Q: What does r²SCAN+U+rVV10 shifted to the HSE06 gap give for KNiBr3 (Pnma)?
A: The real part of the refractive index for E ∥ a at 589 nm is 1.97, the refractive index for 589 nm light polarised parallel to the b-axis is 2.00 and the RI at 589 nm (along c) is 1.96.

Q: What does r²SCAN+U shifted to the HSE06 gap give for CaMg6MnO8 (P4/mmm)?
A: The index of refraction at 589 nm for light polarized perpendicular to the c-axis is 1.81 and the RI at 589 nm (along c) is 1.80.

Q: What does r²SCAN+rVV10 shifted to the HSE06 gap give for HgIn4P4S (R3m)?
A: The index of refraction at 589 nm for light polarized perpendicular to the c-axis is 3.25 and the RI at 589 nm (along c) is 3.36.

Q: What does r²SCAN shifted to the HSE06 gap with spin–orbit coupling give for Tl2Pb3Br8 (C2/m)?
A: The refractive index for 589 nm light polarised parallel to the b-axis is 2.27, the index of refraction at 589 nm for light polarized 32° from the c-axis is 2.28 and the n(589 nm) at 51° from the a axis is 2.34.

Q: What does r²SCAN+rVV10 shifted to the HSE06 gap give for C16H16CuN2O5 (P-1)?
A: The n(589 nm) at 15° from the a axis is 1.59, the index of refraction at 589 nm for light polarized 21° from the c-axis is 1.83 and the n (λ = 589 nm, E at 34° to b) is 1.85.

Q: What does r²SCAN shifted to the HSE06 gap give for Ba4RuIr2O10 (Cmc21)?
A: The real part of the refractive index for E ∥ a at 589 nm is 2.00, the refractive index for 589 nm light polarised parallel to the b-axis is 2.74 and the RI at 589 nm (along c) is 2.19.

Q: What does r²SCAN shifted to the HSE06 gap give for Ce3CrN6 (Cmc21)?
A: The real part of the refractive index for E ∥ a at 589 nm is 3.61, the refractive index for 589 nm light polarised parallel to the b-axis is 3.58 and the RI at 589 nm (along c) is 3.75.

Task: estimate the r²SCAN+rVV10 shifted to the HSE06 gap result for C10H9BrClNO2 (P21).
Answer: refractive index for 589 nm light polarised parallel to the b-axis 1.72, n(589 nm) at 39° from the a axis 1.79 and index of refraction at 589 nm for light polarized 33° from the c-axis 1.92

Q: What does r²SCAN+rVV10 shifted to the HSE06 gap give for C15H11F2NO (P-1)?
A: The n (λ = 589 nm, E at 28° to b) is 1.71, the n(589 nm) at 40° from the a axis is 1.86 and the index of refraction at 589 nm for light polarized 43° from the c-axis is 2.00.

Task: estimate the r²SCAN shifted to the HSE06 gap result for La6CoGe2S14 (P3).
Answer: index of refraction at 589 nm for light polarized perpendicular to the c-axis 2.51 and RI at 589 nm (along c) 2.50

Task: estimate the r²SCAN+rVV10 shifted to the HSE06 gap result for CsDyZnTe3 (Cmcm).
Answer: real part of the refractive index for E ∥ a at 589 nm 2.96, refractive index for 589 nm light polarised parallel to the b-axis 2.62 and RI at 589 nm (along c) 2.87

Task: estimate the r²SCAN shifted to the HSE06 gap result for Na2MgGeS4 (I-4).
Answer: index of refraction at 589 nm for light polarized perpendicular to the c-axis 2.10 and RI at 589 nm (along c) 2.06

Task: estimate the r²SCAN+rVV10 shifted to the HSE06 gap result for C16H12BrMnN2O3S (P-1).
Answer: n(589 nm) at 41° from the a axis 1.86, n (λ = 589 nm, E at 27° to b) 1.98 and index of refraction at 589 nm for light polarized 40° from the c-axis 2.19

Task: estimate the r²SCAN+rVV10 shifted to the HSE06 gap result for Cs4V2Se7 (C2/m).
Answer: index of refraction at 589 nm for light polarized 34° from the c-axis 1.69, refractive index for 589 nm light polarised parallel to the b-axis 2.42 and n(589 nm) at 15° from the a axis 3.15

Task: estimate the r²SCAN+U shifted to the HSE06 gap result for CrPaSi2O8 (I-4m2).
Answer: index of refraction at 589 nm for light polarized perpendicular to the c-axis 2.08 and RI at 589 nm (along c) 2.05

Q: What does r²SCAN+U shifted to the HSE06 gap give for Ca2TiWO6 (P21/c)?
A: The n (λ = 589 nm, E at 25° to b) is 0.82, the n(589 nm) at 26° from the a axis is 0.98 and the index of refraction at 589 nm for light polarized perpendicular to the ab-plane is 1.63.